r2SCAN+rVV10 predicts that a Si atom (in I3Si; bonded to 3 I, and to O of the surface) of reacted SiI4 (split into I3Si (on Al and O) and I (on Al)) on clean α-Al2O3(0001) (θ = 0.73 nm⁻²) (remark: other products may be lower) has a minimum Si–I bond length of 2.43 Å, a largest bonded Si–I distance of 2.55 Å, a Si–O bond length to the surface of 1.56 Å and a height relative to the topmost heavy atom of the surface before adsorption of 3.1 Å.